First-principles data

Within r2SCAN+D3(BJ), Y3H3I2ClBr3 [Cm] is found to have a formation energy of -1.8 eV/atom.

Within WC, Sr2ScTaO6 [P4/mmm] is found to have a formation energy of -3.3 eV/atom.

Within DFT-PBEsol, the Ag-Pd-Au compound AgPdAu6 [I4/mmm, #139] is found to have a formation energy of -0.1 eV/atom.

Hf4GaPC2 [P-6m2] was studied in PET-MAD-S 1.6 (machine-learned potential), where its formation energy equals -1.1 eV/atom.

Within SCAN, Zr2CuSb3 (zirconium copper antimonide) [P-4m2, #115] is found to have a formation energy of -0.5 eV/atom.

Within DFT (LDA), In3Ga2P3Sb2 [R3m, #160] (remark: doubtful: it includes the strain energy of another functional's geometry) is found to have a formation energy of -0.1 eV/atom.

the Zr-Pt-Ga-Al compound Zr2Pt2GaAl [P-6m2, #187] was studied in LAK (remark: doubtful: it includes the strain energy of another functional's geometry), where its formation energy equals -1.0 eV/atom.

Sb6WO12 [R-3, #148] was studied in DFT-r2SCAN, where its formation energy equals -1.6 eV/atom.

Within PET-OMat-S (machine-learned potential), WTiSiGe3 [Amm2] is found to have a formation energy of -0.2 eV/atom.

Within DFT-PBEsol, SrFe2O6 (strontium iron oxide) [P-31m, #162] (remark: not the ground state) is found to have a formation energy of -1.6 eV/atom.

Within DFT-HSE06, SrFI [P4/nmm] (remark: doubtful: it includes the strain energy of another functional's geometry) is found to have a formation energy of -3.1 eV/atom.

LaScPtSi2 [I-4m2] was studied in DFT-r2SCAN, where its formation energy equals -1.1 eV/atom.

Within DFT-PBEsol, NaGaTe2 (sodium gallium telluride) [I-42d, #122] is found to have a formation energy of -0.5 eV/atom.

Within DFT (LDA), the Hf-In compound Hf3In [Pm-3n, #223] is found to have a formation energy of -0.2 eV/atom.

Cs2NaIrF6 (cesium sodium iridium fluoride) [Fm-3m, #225] was studied in DFT-PBEsol, where its formation energy equals -2.3 eV/atom.

CdI2-type manganese dioxide was studied in DFT-HSE06 (remark: doubtful: it includes the strain energy of another functional's geometry), where its formation energy equals -1.6 eV/atom. Measurements on MnO2 (amorphous) find a formation enthalpy of -502.5 kJ/mol (298 K, precipitate).